Compound  System  Functional  Remark  Result
reaction Ru(cyclo[C(CHCH3)CHCHCHCH])(dmpd)* → Ru(dmpd)* + cyclo[C(CHCH3)CHCHCHCH]* on Ru(10-11)  dmpd: 2,4-dimethylpentadienyl  harmonic transition-state theory on optB88-vdW//rev-vdW-DF2  the same calculation in rev-vdW-DF2 missed its lab check on barriers; close to its periodic image, so may depend on the cell's size; the barrier may be too low, as DFT didn't follow the whole path; the saddle is mainly another motion than the bond's breaking  log10 of the forward rate coefficient in s⁻¹ at 200 °C 8.8; log10 of the forward rate coefficient in s⁻¹ at 300 °C 9.4; log10 of the forward rate coefficient in s⁻¹ at 400 °C 9.9
CCCHCHCC(a) → CCCHCCC(a) + H(a) on the Mo(321) facet  -  harmonic transition-state theory on optB88-vdW//rev-vdW-DF2  the same calculation in rev-vdW-DF2 missed its lab check on barriers  log10 of the forward rate coefficient in s⁻¹ at 200 °C 2.7; log10 of the forward rate coefficient in s⁻¹ at 300 °C 4.5; log10 of the forward rate coefficient in s⁻¹ at 400 °C 5.7; log10(k_rev/s⁻¹) at 300 °C, per site at unit coverages 4.2
surface reaction CHC(O)CCO_ads → CHC(C)O_ads + CO_ads over Ir(211)  -  harmonic transition-state theory on RPBE//rev-vdW-DF2  -  log10 of the forward rate coefficient in s⁻¹ at 200 °C 9.0; log10 of the forward rate coefficient in s⁻¹ at 300 °C 9.8; log10 of the forward rate coefficient in s⁻¹ at 400 °C 10.3; log10(k_rev/s⁻¹) at 300 °C, per site at unit coverages -8.8
CFC(O)O(a) → CC(O)O(a) + F(a) on the Rh(211) facet  -  harmonic transition-state theory on rev-vdW-DF2  this method missed its lab check on barriers  log10 of the forward rate coefficient in s⁻¹ at 200 °C 7.4; log10 of the forward rate coefficient in s⁻¹ at 300 °C 8.5; log10 of the forward rate coefficient in s⁻¹ at 400 °C 9.2; log10(k_rev/s⁻¹) at 300 °C, per site at unit coverages -1.8